{"compound": "4H-SiC", "space_group": "P63mc", "system": "Mn on Si's site, 4H polytype, quasi-cubic (k) Si site, charge +1, 2 unpaired electrons", "method": "PBEsol (partly with r²SCAN force constants) + T-matrix", "remark": "not checked against measurements; the defect's scattering is probably a little low; a charged defect's resonance can depend on the cell's size; leaves out scattering by the defect's spin or reorientation; from a small supercell, whose images affect the defect strongly", "lowest resonant phonon-scattering frequency (sharp or broad, from the scattering phase shifts) [THz]": 6.2}